First-principles data

low-density amorphous InGaZnO4 (5.53 g/cm³), Ga atom (with a share of the trapped electrons; neighbours O at 1.80 and 1.89 Å; nearest metal Ga at 2.46 Å; 3.21 Å from the defect) at interstitial H (charge -1; as a hydroxyl; nearest metals Zn at 2.4 Å, Ga at 2.5 Å, In at 2.5 Å, In at 2.8 Å and Ga at 3.2 Å) by LAK ΔSCF on r2SCAN geometries (remark: not checked against measurements; a learned potential made the glass; metals trap two of the electrons, and in HSE06 such forms are almost never as stable as charge +1; includes a lasting rearrangement of the glass; without the cell's charged background, about 0.2 eV higher per unit of positive charge) -> core-level Ga 2p binding-energy shift (relative to its element's mean in the defect-free film) 0.01 eV
SiO2/GaN (polar faces), Ga atom (bonded to 4 N at 1.88 to 2.29 Å; 2.0 Å from the defect's centre; 5.8 Å into the GaN from the interface at the N face (000-1) of GaN) at interstitial H (charge +1; 4.7 Å into the GaN from the interface at the Ga face (0001) of GaN) in a stack by r2SCAN ΔSCF on HSE06 geometries (remark: atoms' shifts narrowly missed their lab check; one small model of the interface) -> core-level Ga 2p binding-energy shift (relative to the same atom without the defect) 1.08 eV
amorphous InGa3Zn2O8 capped with amorphous Al2O3, Ga atom (bonded to 1 H at 1.65 Å and 3 O at 1.79 to 1.89 Å; bonded to the added H; 0.6 Å into the amorphous InGa3Zn2O8 from the interface) at an O vacancy with added 2 H (charge +2; 0.9 Å into the amorphous InGa3Zn2O8 from the interface) in a stack by HSE06 ΔSCF (remark: atoms' shifts narrowly missed their lab check; one small model of the interface; includes a wider rearrangement of the stack) -> core-level Ga 2p binding-energy shift (relative to the mean line inside the amorphous InGa3Zn2O8 without the defect) 0.69 eV
non-crystalline Ga2O3, Ga atom (with a share of the trapped electrons; neighbours O at 1.87, 1.89 and 1.96 Å; nearest metal Ga at 2.38 Å; 2.82 Å from the defect) at interstitial H (charge -1; as a hydroxyl; nearest metals Ga at 2.4 Å, Ga at 2.4 Å, Ga at 2.8 Å, Ga at 3.0 Å and Ga at 3.3 Å) by r2SCAN ΔSCF (remark: not checked against measurements; a learned potential made the glass; metals trap two of the electrons, and in HSE06 such forms are almost never as stable as charge +1; includes a lasting rearrangement of the glass; without the cell's charged background, about 0.2 eV higher per unit of positive charge) -> core-level Ga 2p binding-energy shift (relative to its element's mean in the defect-free film) -0.30 eV
amorphous oxide with a metal composition of In:Ga:Zn = 2:1:1, Ga atom (neighbours O at 1.85, 1.89, 1.92, 1.95 and 2.28 Å; nearest metal Zn at 3.05 Å), defect-free, melt-quenched sample 4 by LAK ΔSCF on r2SCAN geometries (remark: not checked against measurements; a learned potential made the glass) -> core-level Ga 2p binding-energy shift (relative to its element's mean in the defect-free film) 0.22 eV
amorphous oxide with a metal composition of In:Ga:Zn = 5:1:6, Ga atom (neighbours O at 1.81, 1.85, 1.93, 1.95 and 2.09 Å; nearest metal In at 3.02 Å), defect-free, melt-quenched sample 4 by r2SCAN ΔSCF (remark: not checked against measurements; a learned potential made the glass) -> core-level Ga 2p binding-energy shift (relative to its element's mean in the defect-free film) -0.20 eV
amorphous Al2O3 on β-Ga2O3(-201), Ga atom (bonded to 6 O at 1.91 to 2.22 Å; 0.1 Å into the β-Ga2O3 from the interface) in a stack by PBEsol ΔSCF on HSE06 geometries (remark: atoms' shifts narrowly missed their lab check; one small model of the interface; the glass has partly ordered) -> core-level Ga 2p binding-energy shift (relative to the mean line inside the β-Ga2O3) -0.29 eV, initial-state part of the Ga 2p shift (relative to the mean line inside the β-Ga2O3) -0.35 eV, final-state (screening) part of the Ga 2p shift (relative to the mean line inside the β-Ga2O3) 0.06 eV
amorphous InGaO_x (In/Ga = 1/5), Ga atom (neighbours O at 1.80, 1.83, 1.93 and 1.96 Å; nearest metal Ga at 2.91 Å; 2.04 Å from the defect) at an O vacancy (charge +2; the missing O was bonded to 3 Ga; nearest metals Ga at 2.0 Å, Ga at 2.2 Å, Ga at 2.3 Å, Ga at 3.2 Å and Ga at 3.9 Å) by HSE06 ΔSCF on r2SCAN geometries (remark: not checked against measurements; a learned potential made the glass; without the cell's charged background, about 0.2 eV higher per unit of positive charge) -> core-level Ga 2p binding-energy shift (relative to its element's mean in the defect-free film) 0.68 eV
amorphous oxide with a metal composition of In:Ga:Zn = 5:1:3, Ga atom (neighbours O at 1.77, 1.86, 1.87 and 1.88 Å; nearest metal Zn at 3.03 Å), defect-free, melt-quenched sample 2 by r2SCAN ΔSCF (remark: not checked against measurements; a learned potential made the glass) -> core-level Ga 2p binding-energy shift (relative to its element's mean in the defect-free film) -0.02 eV
amorphous oxide with a metal composition of In:Ga:Zn = 1:2:1, Ga atom (neighbours O at 1.88, 1.93, 1.96 and 2.02 Å; H at 1.60 Å; nearest metal Ga at 2.80 Å; 1.6 Å from the defect) at an O vacancy holding one H (charge -1; as H on metal; the missing O was bonded to 1 In and 2 Ga; nearest metals In at 1.6 Å, Ga at 1.7 Å, Ga at 2.0 Å, Zn at 3.4 Å and In at 3.8 Å) by LAK ΔSCF on r2SCAN geometries (remark: not checked against measurements; a learned potential made the glass; metals trap two of the electrons, and in HSE06 such forms are almost never as stable as charge +1; without the cell's charged background, about 0.2 eV higher per unit of positive charge) -> core-level Ga 2p binding-energy shift (relative to its element's mean in the defect-free film) -0.44 eV
amorphous oxide with a metal composition of In:Ga:Zn = 3:1:1, Ga atom (neighbours O at 1.83, 1.85, 1.88 and 1.93 Å; nearest metal In at 2.96 Å), defect-free, melt-quenched sample 1 by HSE06 ΔSCF on r2SCAN geometries (remark: not checked against measurements; a learned potential made the glass) -> core-level Ga 2p binding-energy shift (relative to its element's mean in the defect-free film) -0.09 eV
amorphous In-Ga-Zn oxide (In:Ga:Zn = 1:3:2), nearest metal to an H on metal at interstitial H (charge -1) by HSE06 ΔSCF on r2SCAN geometries (remark: not checked against measurements; a learned potential made the glass; without the cell's charged background, about 0.2 eV higher per unit of positive charge; some sites include a lasting rearrangement of the glass; most sites probably have a lower form) -> core-level Ga 2p binding-energy shift (relative to its element's mean in the defect-free film, mean over 6 sites where that is Ga) -0.34 eV, core-level Ga 2p binding-energy shift (relative to its element's mean in the defect-free film, lowest of 6 sites where that is Ga) -0.78 eV, core-level Ga 2p binding-energy shift (relative to its element's mean in the defect-free film, highest of 6 sites where that is Ga) 0.07 eV, core-level Ga 2p binding-energy shift (relative to its element's mean in the defect-free film, mean over the 3 sites where it's bonded to 3 O and 1 H) -0.43 eV, core-level Ga 2p binding-energy shift (relative to its element's mean in the defect-free film, mean over the 3 sites where it's bonded to 4 O and 1 H) -0.26 eV, core-level In 3d binding-energy shift (relative to its element's mean in the defect-free film, mean over 4 sites where that is In) -0.10 eV